[MACE-MPA-0 (machine-learned potential)] monoclinic InAlO₃ (C2/m) (remark: without LO-TO splitting): highest-frequency Γ mode without LO–TO splitting = 741 cm-1